Simulation summary

1. HfTa₃N₆(301̄) [P2₁/m]: r2SCAN surface energy per unit area 1.1 J m-2
2. Sc₆Co₂Ge [P6̄2m]: r2SCAN (remark: the magnetic order is undecided) maximum magnetic moment on an individual atom 1.44 Bohr magnetons, magnetisation μ0M 0.00 T, magnitude of the spin polarization at the Fermi level 0.00 %, ferromagnetic stabilization energy relative to the lowest competing magnetic order -3 meV per magnetic atom
3. TiVC [I4̄2d]: derived from the RPA on formation and cohesion (on r2SCAN's orbitals) heat released on formation per unit weight in the random phase approximation 1.517 kJ/g
4. kurnakovite (MgB₃O₃(OH)₅·5H₂O): r2SCAN+rVV10 mean atomic volume 8 A^3/atom
5. C [Fd-3m], (111) surface: r2SCAN+rVV10 surface energy per unit area 6.5 J m-2 [lab value: surface energy = 5.5 J/m² (diamond, (111) face, cleavage plane)]
6. Ca₃Al₂P₄(101̄) [C2/c]: r2SCAN IP 4.3 eV
7. LiFe6Ge4 [R-3m], u: 5.6, double counting: fixed, bands: pbesol, kelvin: 600: PBEsol+DMFT at 600 K with U = 5.6 eV and a fixed double counting, paramagnetic calculated paramagnetic-phase band gap from dynamical mean-field theory 0.0 eV, DMFT mass enhancement 3.25, DMFT Sommerfeld coefficient per mole of formula units 210.6 mJ/(mol K²), maximum persistent local moment μ_loc (one Cartesian component, paramagnetic DMFT) 1.41 Bohr magnetons, largest instantaneous local magnetic moment along one axis from DMFT 2.14 Bohr magnetons
8. BaIn₂P₂ [P2₁/m]: QSGW smallest direct gap from quasiparticle self-consistent GW 1.23 eV
9. PtGeS [Pca2₁]: HSE06 calculated smallest direct gap 2.01 eV
10. AgV₂O₆ [P1̄]: HSE06 mean atomic volume 14 A^3/atom
11. orthorhombic nickel germanide: r2SCAN net spin moment 0.0 μ_B/atom
12. θ-tantalum nitride [P6̄m2]: r2SCAN calculated band gap Eg 0.0 eV [lab value: TaN (ε, hexagonal B35): band gap = 0 eV (a metal, no gap)]
13. Ca3LaCr2Ti2O12 [P1]: HSE06 formation energy from the elements -3.0 eV per atom
14. CaLaPt8B2 [P6/mmm]: r2SCAN formation energy from the elements -0.9 eV per atom
15. Ca5Al2Sb6 [Pbam]: r2SCAN+rVV10 bulk modulus B 45 GPa [lab value: bulk modulus = 39.4 GPa (speed of sound)]
16. Al₂SiTe [I4̄2d]: r2SCAN D_calc 3.29 g/cc, decomposition energy (negative if stable) 37 meV/atom, cohesive energy per atom 3.73 eV per atom